Simulation summary

magnesium gallate (#160)
functional: r2SCAN meta-GGA
theoretical lowest direct bandgap: 3.310 eV

2H-MoTe2 (P63/mmc), -2% biaxial strain in the (0001) plane
functional: rev-vdW-DF2
minimum optical phonon frequency ω_min at the Γ point (imaginary modes negative): 25.19 cm-1